When the reaction N2H4* → NH2NH* + H* on Mo(110) precovered with 1.1 C6H6 per nm² (1.75 nm² cell) is calculated with optB88-vdW//rev-vdW-DF2 (remark: not checked against measurements), the energy change of the surface reaction, each species adsorbed on its own is -1.38 eV. We ran r2SCAN+rVV10//rev-vdW-DF2 on the decomposition of surface-bound SiCl₂F₂ to surface-bound SiClF₂ and Cl on Si-terminated ZrSi₂(021) (c < a < b) (remark: not checked against measurements) and found that its energy change of the surface reaction, each species adsorbed on its own is -1.61 eV. We ran r2SCAN+rVV10//rev-vdW-DF2 on dissociation of adsorbed SiH₂OC(CH₃)(CHC(CH₃)(O)) into acac* and SiH₂* on Ir(100) (acac: acetylacetonate) (remark: not checked against measurements) and found that its energy change of the surface reaction, each species adsorbed on its own is 0.00 eV. When AlH₃(a) → AlH₂(a) + H(a) on the Al-terminated (10-11) face of Ni₂Al₃ is calculated with rev-vdW-DF2 (remark: this method puts whole depositions too far uphill), the energy change of the surface reaction, each species adsorbed on its own is 0.01 eV. We ran optB88-vdW//rev-vdW-DF2 on surface Co(CO)₂ splitting into Co(CO) and CO, all adsorbed, on Al/Co-terminated CoAl(110) precovered with 6.6 CO per nm² (0.91 nm² surface supercell) (remark: this method puts whole depositions too far uphill; the program warned about an electronic state; the layer rearranges into a higher form than its reference, and a lower one may exist) and found that its energy change of the surface reaction, each species adsorbed on its own is 0.15 eV. When cleavage of Al(C₂H₅)F* into Al(C₂H₅)* + F* on a D0₂₃ ZrAl₃(110) slab terminated by Al is calculated with RPBE//rev-vdW-DF2 (remark: this method puts whole depositions too far uphill), the energy change of the surface reaction, each species adsorbed on its own is 0.09 eV. When the SiH₂Cl₂* → SiH₂Cl* + Cl* reaction on Ru-precovered (16.5 Ru/nm²) RuSi(110) of CsCl type with Ru/Si termination (0.97 nm² surface supercell) is calculated with rev-vdW-DF2 (remark: not checked against measurements; the program warned about an electronic state; an adsorbed state may be short-lived; it may split as it lands; the surface itself rearranges), the energy change of the surface reaction, each species adsorbed on its own is -2.17 eV. When the step Si(CH₃)₂(CHCH₂)* → Si(CH₃)(CHCH₂)* + CH₃* on the θ phase of CuAl₂, (101) facet, Al/Cu-terminated is calculated with optB88-vdW//rev-vdW-DF2 (remark: not checked against measurements; the surface itself rearranges), the energy change of the surface reaction, each species adsorbed on its own is 0.43 eV.